Calculated properties

r2SCAN meta-GGA predicts that Sr4AgAuN2 (space group Amm2) has a reflectance dip wavelength of 490 nm and a reflectance at the local minimum of the reflection spectrum of 36 %.

r2SCAN meta-GGA gives Sc3PtCu2In3 (space group P-62m) a ħω_p (intraband, unscreened) of 3.48 eV, a minimum unscreened ħω_p over polarizations of 2.40 eV, a lowest plasmon frequency of 11.63 eV, a plasmonic quality factor −ε1/ε2 at 633 nm of 0.13, a fraction of incident sunlight absorbed by an opaque specimen of 44 % and a T_vis of a 10 nm film of 27 %.

HSE06 hybrid DFT predicts that Zr(PO4)F (space group C2/c) has a theoretical energy gap of 6.14 eV.

r2SCAN meta-GGA gives Ca2Zn15Al2 (space group R-3m) a 3d-projected electron count per Zn site in the occupied bands of 10, an occupied Zn 3d band centre relative to EF of -7.83 eV, a 3p-projected electron count per Al site in the occupied bands of 3.4 and an occupied Al 3p band centre relative to EF of -3.79 eV.

r²SCAN shifted to the HSE06 gap predicts that Li2TbSbSe4 (space group P2/m) has a n(0) of 3.02, a high-frequency relative permittivity of 9.12, an optical constant n at 589 nm of 3.59, a long-wavelength Δn of 0.197, a refractive-index anisotropy at 589 nm of 0.435 and a photon energy hν at the 1 per micron onset of direct absorption of 2.17 eV.

r²SCAN+rVV10 predicts that C5H8IN3 (space group P21/c) has an effective electron mass at 10° to the a direction of 2.5 m₀, an effective electron mass at 10° to the ab-plane normal of 5.3 m₀ and an effective electron mass in the b direction of 24 m₀.

r²SCAN+rVV10 predicts that CoTiTe2 (space group Cmce) has a formation energy per atom of -0.55 eV per atom.

r2SCAN meta-GGA gives Cu2Cd3P10 (space group R3m) an electron density-of-states effective mass of 0.57 m₀, a CB effective density of states at 300 K of 1.1e+19 cm⁻³, a CB1–CB2 separation of 0.80 eV, an effective mass of holes of 0.52 m₀, a density-of-states mass md* for holes of 2.0 m₀ and a valence band effective density of states Nv at 300 K of 7.2e+19 cm⁻³.

r2SCAN meta-GGA gives La4AgZn (space group P4/mmm) a formation energy per atom of -0.21 eV per atom.

r2SCAN meta-GGA predicts that GdSc3(BO3)4 (space group R32) has an electron density-of-states effective mass of 29 m₀, a CB effective density of states at 300 K of 4e+21 cm⁻³, a separation between the lowest conduction band and the next one of the same spin of 0.00 eV, an energy separation to the opposite-spin conduction band minimum of 1.07 eV, an effective mass of holes of 3.2 m₀ and a density-of-states mass md* for holes of 2.3 m₀.

r2SCAN meta-GGA predicts that LaCo2As2 (space group I4/mmm) has a real permittivity ε′ at 633 nm of 3.2 and an imaginary dielectric function ε2(633 nm) of 14.

r2SCAN meta-GGA predicts that CaTiS3 (space group Pnma) has an electron density-of-states effective mass of 1.5 m₀, a CB effective density of states at 300 K of 4.7e+19 cm⁻³, a CB1–CB2 separation of 0.00 eV, an effective mass of holes of 0.37 m₀, a density-of-states mass md* for holes of 0.36 m₀ and a valence band effective density of states Nv at 300 K of 5.4e+18 cm⁻³.

r2SCAN meta-GGA gives Na3Pu3VS8 (space group R-3m) an electronic DOS at the Fermi energy of 0.51 per eV per atom.

r²SCAN+rVV10 gives Ba4NS (space group C2/m) an intraband plasma frequency of 1.83 eV, an RMS Fermi velocity of 2.63 ×10⁵ m/s, an electrical resistivity times electron MFP of 42.3 ×10⁻¹⁶ Ω m², a min. plasma freq. of 1.03 eV, a largest intraband plasma frequency of 2.46 eV and a ρλ along the most favorable axis of 24.1 ×10⁻¹⁶ Ω m².

r2SCAN meta-GGA predicts that Ag2GaAlO4 (space group P-3m1) has a pressure derivative of the band gap of 17.0 meV/GPa, a theoretical band gap volume deformation potential of -2.78 eV, a theoretical logarithmic volume derivative of the minimum direct bandgap of -4.57 eV and a B of 164 GPa.

GW (G0W0 from r²SCAN) gives Zn2P2S7 (space group C2) a theoretical Eg^dir of 4.06 eV, a VBM quasiparticle weight Z of 0.77, a CBM quasiparticle weight Z of 0.79, a theoretical band gap with SOC of 3.92 eV and a theoretical minimum direct band gap with spin-orbit coupling of 4.06 eV.

r2SCAN meta-GGA predicts that ordered Ta0.5Nb2.5C2 (space group C2/m) has an atomic volume of 13.0 A^3/atom.

r2SCAN meta-GGA gives Ni2InAs (space group Pbcm) a B0 of 130 GPa.

r²SCAN+rVV10 predicts that RbBiSeS (space group R3m) has an atomic volume of 29.9 A^3/atom.

r²SCAN+rVV10 predicts that C24H28B2CaN16O2 (space group P-1) has an electron density-of-states effective mass of 4.6 m₀, a CB effective density of states at 300 K of 2.5e+20 cm⁻³, a CB1–CB2 separation of 0.00 eV, an effective mass of holes of 4.9 m₀, a density-of-states mass md* for holes of 4.3 m₀ and a valence band effective density of states Nv at 300 K of 2.2e+20 cm⁻³.

r2SCAN meta-GGA predicts that La2Mg16Bi (space group R3m) has an EFG Vzz (Bi) of -36.3 ×10²¹ V/m², an asymmetry parameter of the electric field gradient at Bi of 0.00, a Bi NQCC (absolute value) of 371 MHz and a highest nuclear quadrupole resonance frequency of bismuth of 61.8 MHz.

r2SCAN meta-GGA gives Cu5PdS4 (space group Pmmn) an interband imaginary permittivity ε″ at 0.5 eV of 38, an interband imaginary permittivity ε″ at 0.75 eV of 25, an interband imaginary permittivity ε″ at 1 eV of 20, an interband imaginary permittivity ε″ at 1.25 eV of 18, an interband imaginary permittivity ε″ at 1.5 eV of 8.7 and an interband imaginary permittivity ε″ at 2 eV of 4.2.

r²SCAN+rVV10 gives CsPtO2 (space group Cmcm) a 5p-projected electron count per Cs site in the occupied bands of 5.9, a Cs 5p-band center vs. VBM (occupied states) of -7.98 eV, a 5d-projected electron count per Pt site in the occupied bands of 8.0, a Pt 5d-band center vs. VBM (occupied states) of -2.85 eV, a 2p-projected electron count per O site in the occupied bands of 4.9 and an O 2p-band center vs. VBM (occupied states) of -3.70 eV.

r²SCAN+rVV10 gives La4GeAsTe2 (space group P2/m) a C11 of 109 GPa, a C12 of 32.5 GPa, a C13 of 46.2 GPa, a C22 of 109 GPa, a C23 of 46.2 GPa and a C33 of 93.2 GPa.

r2SCAN meta-GGA gives VCoAs (space group F-43m) a 4p-projected electron count per As site in the occupied bands of 3.9 and an occupied As 4p band centre relative to EF of -5.12 eV.

r2SCAN meta-GGA predicts that Rb2Sc2In2O7 (space group P-31m) has a mh* (ab plane) of 2.6 m₀ and a mh* (∥ c) of 2.5 m₀.

r2SCAN meta-GGA predicts that SrLaAuSi3 (space group Fmmm) has a mean imaginary part of the interband dielectric function from 800 to 2500 nm of 16.

r²SCAN shifted to the HSE06 gap gives Li4PdCrO6 (space group C2) a theoretical absorption onset relative to the band gap of 0.05 eV, a photon energy hν at the 10 per micron onset of direct absorption of 2.59 eV, a coefficient of direct absorption for 589 nm light of 0.00 per μm and an ideal solar cell efficiency η (thickness L = 0.5 μm, direct absorption) of 11.3 %.

r²SCAN+U+rVV10 gives CsAgVBr6 (space group C2) a separation of the two highest valence bands in the VBM spin channel of 0.05 eV.

r²SCAN+rVV10 shifted to the HSE06 gap predicts that C9H9F3N4O4 (space group P-1) has a n(0) of 1.68, a high-frequency relative permittivity of 2.81, an optical constant n at 589 nm of 1.71, a long-wavelength Δn of 0.334, a refractive-index anisotropy at 589 nm of 0.377 and an Abbe number Vd of 26.

r²SCAN+rVV10 gives Eu3AsSe2 (space group Immm) a μ_0M_s of 1.40 T and a DOS spin polarization at EF of 100 %.

r²SCAN+rVV10 predicts that C10H12Nd2O14 (space group P-1) (remark: 4f levels left out) has an energy above the convex hull of 89 meV per atom and a density of 2.90 g/cm³.